First-principles data

Au1 Ga1 Mg2 Sr1 (I4mm), neutral Mg-on-Ga antisite, relative to the pure elements, supercell of 25 atoms by PBEsol -> formation enthalpy 0.78 eV
SrZnB2O5 (C2), neutral Ar interstitial, 27-atom cell, from the pure elements by MACE-MPA-0 (machine-learned potential) -> formation enthalpy 2.32 eV
L12 MnPd₃ (Pm3̄m), neutral Mn vacancy, 32-atom cell, Mn-rich growth conditions by PBEsol -> formation enthalpy 2.21 eV
Mo3 Nb2 (P4/mmm), neutral Mo vacancy (site 2 of 4), 40-atom cell, Mo-rich growth conditions by BEEF-vdW (remark: doubtful: it includes the strain energy of another functional's geometry) -> formation enthalpy 2.99 eV
O6 Pb1 Ru2 (P3̄1m), neutral O vacancy, relative to the pure elements, supercell of 27 atoms by SevenNet-0 (machine-learned potential) -> formation enthalpy 1.78 eV
Cu1 Pd5 Sn2 (Pbam), neutral Pd vacancy (site 2 of 3), relative to the pure elements, supercell of 32 atoms by r²SCAN -> formation enthalpy 1.18 eV
ordered In₀.₂₅Al₀.₇₅P (R3m), neutral P vacancy (site 1 of 4), relative to the pure elements, supercell of 32 atoms by vdW-DF-cx (remark: doubtful: it includes the strain energy of another functional's geometry) -> formation enthalpy 2.21 eV
In1 La12 Y3 (P4/mmm), neutral La vacancy (site 1 of 5), relative to the pure elements, supercell of 32 atoms by PBEsol -> formation enthalpy 1.63 eV
Au1 Cu2 La2 (P4/mbm), neutral Cu self-interstitial, relative to the pure elements, supercell of 30 atoms by mBEEF (remark: doubtful: it includes the strain energy of another functional's geometry) -> formation enthalpy 0.51 eV
Al1 H1 O5 S1 (C2/c), neutral H self-interstitial, relative to the pure elements, supercell of 32 atoms by PET-OMat-S (machine-learned potential) (remark: doubtful: the cell's symmetry or starting geometry may have kept it from a lower structure) -> formation enthalpy 1.04 eV
Al1 Ir1 Mg1 Rh1 (F4̄3m), neutral Al-on-Ir antisite, relative to the pure elements, supercell of 32 atoms by PBEsol (remark: doubtful) -> formation enthalpy 0.73 eV
KLa2TaO6 (R3), neutral Ta-on-La antisite (site 2 of 2), 30-atom cell, from the pure elements by r²SCAN+D3(BJ) (remark: doubtful) -> formation enthalpy 4.30 eV
In4P3Sb (R3m), neutral P-on-Sb antisite, 32-atom cell, from the pure elements by PBEsol -> formation enthalpy -0.51 eV
C7 Ge1 Si7 Sn1 (Cm), neutral Ge-on-Si antisite (site 5 of 7), relative to the pure elements, supercell of 48 atoms by HSE06 (remark: doubtful: it includes the strain energy of another functional's geometry) -> formation enthalpy 1.08 eV
Ba2 Nb1 O6 Tl1 (R3̄), neutral Tl-on-Ba antisite, relative to the pure elements, supercell of 30 atoms by SOGGA11 (remark: doubtful: it includes the strain energy of another functional's geometry) -> formation enthalpy 5.45 eV
Br3 Ni1 Rb1 (P6₃/mmc), neutral Ni vacancy, relative to the pure elements, supercell of 30 atoms by r²SCAN (remark: not the ground state) -> formation enthalpy 2.96 eV